DFT results

At the HSE06 level, Y₄AsN₂Se in P2/m, no. 10 shows a compression modulus of 117 GPa.